Simulation summary

r2SCAN+rVV10 predicts that a free-standing (100) slab of antipolar orthorhombic (Pbca) ZrO2 with 6 cation layers (indexed in a 10.1 × 5.3 × 5.1 Å basis, double-sided replacement of oxygen with NH, 1 per side per 27 Å² cell) (remark: not checked against measurements) has a spacing between cation layers 1 and 2 (counted from the surface, mean of both faces) of 2.534 Å, a spacing between cation layers 2 and 3 (counted from the surface, mean of both faces) of 2.705 Å and a spacing between cation layers 3 and 4 (counted from the surface, mean of both faces) of 2.334 Å.

RPBE on rescaled rev-vdW-DF2 geometries predicts that the Ni/Si-terminated NiSi(111) slab with Ag substituted for one of its top-layer Si atoms (axis convention b < a < c) (remark: the same calculation in rev-vdW-DF2 missed its lab check on pure metals) has a substitution energy (Ag taken from solid Ag, Si returned to solid Si) of 0.59 eV and a segregation energy (from the like site 4.9 Å deep, negative if this site is favored) of -1.23 eV.

DFT (r2SCAN) gives YIrGe (Pnma) (r2SCAN structure, axes b < a < c) a ballistic conductance per area (across the (111) plane) of 0.274 ×10¹⁵ S/m².

r2SCAN-D4//PBE0-D3(BJ) gives the gas-phase reaction SeH(tBu) → SeH + tBu a bond dissociation enthalpy at 298 K of 227.2 kJ/mol.

DFT (r2SCAN) predicts that Pt substituting for Si at the Lomer dislocation in cubic silicon (Si) (Fd-3m, #227) (Burgers vector 1/2⟨110⟩, line along ⟨110⟩, glide plane (001), core structure: 5/7 ring, one defect per 15.4 Å of line) (remark: the crystal between the cell's cores is strongly sheared) has a distance from Pt to its nearest atom (in the bulk, charge 0) of 2.33 Å, a Löwdin charge of Pt (in the bulk, charge 0) of 0.39 e and a relaxation volume (in the bulk, charge 0) of -2.2 Å³.

PBEsol on r2SCAN geometries gives the I3 (T2) stacking fault on (0001) in AlN (P63mc) (remark: not checked against measurements) a fault energy of 193 mJ/m².

PW6B95-D3(BJ)//ωB97X-D3(BJ) predicts that the gas-phase reaction Al(CH3CH(CH3)O)(CH3)2 + Si(OCH3)(OSiH3)3 → Al(OSi(OSiH3)3)(CH3)2 + CH3CH(CH3)OCH3 (second reactant: a molecular model of a methoxy group; surface modeled: silica) (remark: not checked against measurements; the new group bends back onto the metal, which a surface may not allow) has a reaction enthalpy at 298 K of -51.4 kJ/mol.

rev-vdW-DF2 predicts that Br adatom layer on HfN(100) terminated by both Hf and N atoms (simulation cell of 1.03 nm² in the surface plane) (remark: the program warned about an electronic state) has a work function (8.8 per nm²) of 5.44 eV and a mean Bader charge per adsorbate (8.8 per nm²) of -0.52 e.